Computed values

Calculations on InCo3BiS2 (space group R-3m) (+3% biaxial strain in the (0001) plane) with DFT (PBEsol) yield a strain normal to the (0001) plane of -1.671 %.

Calculations on ScLuO3 (space group P3m1) (+2.4% biaxial strain in the (0001) plane) with DFT (PBEsol) yield a strain normal to the (0001) plane of -2.733 %.

Calculations on trigonal TiWCN (space group P-3m1, trigonal) (biaxially strained by +0.75% in the (0001) plane) with DFT (PBEsol) yield a strain normal to the (0001) plane of -0.545 %.

Calculations on hexagonal FeMnGe (space group P6_3/mmc, hexagonal) (biaxially strained by -0.5% in the (0001) plane) with DFT (PBEsol) yield a strain normal to the (0001) plane of 0.244 %.

With DFT (PBEsol), we obtain for rhombohedral Sn2ZnMgO6 (space group R3, rhombohedral) (biaxially strained by -2% in the (0001) plane) a strain normal to the (0001) plane of 1.737 %.

Calculations on trigonal Al2Ni (space group P-3m1, trigonal) (biaxially strained by +0.5% in the (0001) plane) with DFT (r2SCAN) yield a strain normal to the (0001) plane of -0.164 %.

With rVV10, we obtain for ScSnGeSbSe5 (space group P3m1) (+2% biaxial strain in the (0001) plane) a strain normal to the (0001) plane of -1.686 %.

With DFT (PBEsol), we obtain for hexagonal NbTaCN (space group P-6m2, hexagonal) (biaxially strained by +2% in the (0001) plane) a strain normal to the (0001) plane of -0.596 %.

With DFT (PBE), we obtain for trigonal ZrMo2N3 (space group P-3m1, trigonal) (biaxially strained by -1% in the (0001) plane) a strain normal to the (0001) plane of 0.704 %.

Calculations on trigonal Ti2Ta2VZrC6 (space group P3m1, trigonal) (biaxially strained by -2% in the (0001) plane) with DFT (PBEsol) yield a strain normal to the (0001) plane of 1.304 %.

With rev-vdW-DF2, we obtain for hexagonal TaWTe4 (space group P-6m2, hexagonal) (biaxially strained by +1.5% in the (0001) plane) a strain normal to the (0001) plane of -0.931 %.

With DFT (LDA), we obtain for LaNdO3 (space group P3m1) (-0.8% biaxial strain in the (0001) plane) a strain normal to the (0001) plane of 1.011 %.